Calculated properties

Task: estimate the HSE06 on r2SCAN geometries result for a Ga atom (bonded to 5 O; to 4 O without the defect; 3.86 Å from the defect) at an O vacancy holding one H (charge +1; as H on metal; the missing O was bonded to 3 Ga; nearest metals Ga at 1.6 Å, Ga at 2.2 Å, Ga at 2.7 Å, Zn at 3.2 Å and Ga at 3.5 Å) in amorphous ternary oxide containing gallium and zinc in a mole ratio of 2 to 1 (remark: such values missed their lab check; a learned potential made the glass).
Answer: ⁷¹Ga quadrupole coupling C_Q (eQV_zz/h) -9.1 MHz

Task: estimate the LAK on r2SCAN geometries result for a Ga atom (bonded to 4 O; 2.35 Å from the defect) at an O vacancy (charge +2; the missing O was bonded to 2 Ga and 1 Zn; nearest metals Zn at 2.0 Å, Ga at 2.4 Å, Ga at 3.0 Å, Zn at 3.5 Å and In at 3.6 Å) in amorphous mixed oxide of indium, gallium and zinc in the atomic proportions 1:4:1 (remark: such values missed their lab check; a learned potential made the glass).
Answer: ⁷¹Ga quadrupole coupling C_Q (eQV_zz/h) 34.1 MHz

Task: estimate the r²SCAN result for a Ga atom (bonded to 5 O; 3.56 Å from the defect) at an O vacancy holding two H (charge 0; as two H on metals; the missing O was bonded to 3 Ga; nearest metals Ga at 1.9 Å, Ga at 1.9 Å, Ga at 2.1 Å, Ga at 3.1 Å and Ga at 3.6 Å) in amorphous ternary oxide containing indium and gallium in a mole ratio of 1 to 5 (remark: such values missed their lab check; a learned potential made the glass).
Answer: ⁷¹Ga quadrupole coupling C_Q (eQV_zz/h) 22.9 MHz and electric field gradient asymmetry parameter 0.20

Task: estimate the HSE06 on r2SCAN geometries result for a Ga atom (bonded to 3 O and 1 H; to 4 O without the defect; 1.69 Å from the defect) at an O vacancy holding two H (charge +2; as one H on metal and a hydroxyl; the missing O was bonded to 2 Ga; nearest metals Ga at 1.8 Å, Ga at 2.0 Å, Ga at 2.7 Å, In at 3.3 Å and In at 3.5 Å) in amorphous ternary oxide containing indium and gallium in a mole ratio of 1 to 2 (remark: such values missed their lab check; a learned potential made the glass).
Answer: ⁷¹Ga quadrupole coupling C_Q (eQV_zz/h) -26.9 MHz

Task: estimate the r²SCAN result for a Ga atom (bonded to 4 O; 3.17 Å from the defect) at interstitial H (charge +1; as a hydroxyl; nearest metals Ga at 2.4 Å, Zn at 2.6 Å, Zn at 2.9 Å, Ga at 3.2 Å and Zn at 3.2 Å) in amorphous ternary oxide containing gallium and zinc in a mole ratio of 1 to 1 (remark: such values missed their lab check; a learned potential made the glass; includes a lasting rearrangement of the glass).
Answer: ⁷¹Ga quadrupole coupling C_Q (eQV_zz/h) -14.7 MHz and electric field gradient asymmetry parameter 0.70

Task: estimate the LAK on r2SCAN geometries result for a Ga atom (bonded to 5 O; to 4 O without the defect; 3.71 Å from the defect) at an O vacancy with one H 2.4 Å away (charge -1; as H on metal; the missing O was bonded to 1 In and 2 Ga; the metals nearest to the vacant site are Ga at 1.3 Å, In at 1.9 Å, Ga at 2.2 Å, Ga at 3.6 Å and In at 3.6 Å) in amorphous In-Ga oxide (In:Ga = 1:1) (remark: such values missed their lab check; a learned potential made the glass; metals trap two of the electrons, and in HSE06 such forms are almost never as stable as charge +1).
Answer: ⁷¹Ga quadrupole coupling C_Q (eQV_zz/h) -13.5 MHz

Task: estimate the r²SCAN result for a Ga atom (bonded to 4 O; 3.19 Å from the defect) at an O vacancy (charge +2; the missing O was bonded to 3 Ga; nearest metals Ga at 1.8 Å, Ga at 1.9 Å, Ga at 2.6 Å, Ga at 3.2 Å and Ga at 3.3 Å) in amorphous Ga-Zn oxide (Ga:Zn = 5:1) (remark: such values missed their lab check; a learned potential made the glass; includes a lasting rearrangement of the glass).
Answer: ⁷¹Ga quadrupole coupling C_Q (eQV_zz/h) 14.6 MHz and electric field gradient asymmetry parameter 0.52

Q: What does r²SCAN give for a Ga atom (neighbours O at 1.83, 1.83 and 1.85 Å; H at 1.60 Å; nearest metal Ga at 2.69 Å; 1.6 Å from the defect) at interstitial H (charge -1; as H on metal; nearest metals Ga at 1.6 Å, Ga at 2.0 Å, Ga at 3.1 Å, Ga at 3.6 Å and Ga at 3.6 Å) in amorphous Ga2O3 (remark: such values missed their lab check; a learned potential made the glass; usually not the lowest form at this charge)?
A: The ⁷¹Ga quadrupole coupling C_Q (eQV_zz/h) is 6.7 MHz and the electric field gradient asymmetry parameter is 0.82.

Q: What does LAK on r2SCAN geometries give for a Ga atom (bonded to 4 O; to 5 O without the defect; 3.54 Å from the defect) at interstitial H (charge -1; as H on metal; nearest metals Ga at 1.5 Å, Ga at 2.4 Å, Ga at 2.8 Å, Ga at 3.1 Å and Ga at 3.3 Å) in amorphous mixed oxide of indium, gallium and zinc in the atomic proportions 2:3:1 (remark: such values missed their lab check; a learned potential made the glass; usually not the lowest form at this charge; includes a lasting rearrangement of the glass)?
A: The ⁷¹Ga quadrupole coupling C_Q (eQV_zz/h) is 11.9 MHz.

Task: estimate the HSE06 on r2SCAN geometries result for a Ga atom (bonded to 4 O; 2.97 Å from the defect) at interstitial H (charge -1; as a hydroxyl; nearest metals Zn at 2.3 Å, Zn at 2.4 Å, In at 3.0 Å, Ga at 3.0 Å and In at 3.0 Å) in a-InGaZnO₄ obtained at a quenching rate of 270 K ps⁻¹ (remark: such values missed their lab check; a learned potential made the glass; metals trap two of the electrons, and in HSE06 such forms are almost never as stable as charge +1).
Answer: ⁷¹Ga quadrupole coupling C_Q (eQV_zz/h) 16.1 MHz

Task: estimate the r²SCAN result for a Ga atom (bonded to 4 O; to 5 O without the defect; 1.90 Å from the defect) at an O vacancy (charge 0; the missing O was bonded to 2 Ga and 2 Zn; nearest metals Ga at 1.5 Å, Zn at 1.5 Å, Ga at 1.9 Å, Zn at 2.9 Å and Ga at 3.5 Å) in amorphous Ga-Zn oxide (Ga:Zn = 1:2) (remark: such values missed their lab check; a learned potential made the glass).
Answer: ⁷¹Ga quadrupole coupling C_Q (eQV_zz/h) -14.0 MHz and electric field gradient asymmetry parameter 0.52